Calculated properties

Within DFT-r2SCAN, an In atom (bonded to 5 O; 3.73 Å from the defect) at interstitial H (charge +1; as a hydroxyl; nearest metals Ga at 2.4 Å, In at 2.7 Å, Zn at 2.9 Å, In at 2.9 Å and Zn at 3.2 Å) in low-density amorphous InGaZnO4 (4.75 g/cm³) (remark: such values missed their lab check, which had only other elements; a learned potential made the glass) is found to have a ¹¹⁵In NQCC (C_Q) of 234 MHz and a quadrupolar asymmetry of 0.71.